Calculated properties

With r2SCAN+rVV10, we obtain for the reaction (O)2Al(OiPr)* + H2O → (O)2Al(OH)* + iPrOH (co-reactant's ligand exchange; following O-H* + AlMe2(OiPr) → O-AlMe(OiPr)* + CH4 and then O-H* + O-AlMe(OiPr)* → (O)2Al(OiPr)* + CH4; the grafted Al is bonded to two O, one OH and one Si of the surface) on amorphous SiO2 with 4.1 OH per nm² (1.45 nm² cell) (remark: one patch of a glass that a learned potential made; charges from the smooth valence density) a transition-state Bader charge of the reacting aluminum atom of 2.49 e and a transition-state Bader charge of the reacting hydrogen atom of 0.64 e.